Simulation summary

Q: What does HSE06 give for TaW₃ (#71) (-2% equibiaxial strain in (001))?
A: The calculated band gap is 0.00 eV.

Q: What does HSE06 give for Ta5V (P4/mmm) (remark: without LO-TO splitting)?
A: The highest zone-center phonon frequency is 215 cm⁻¹.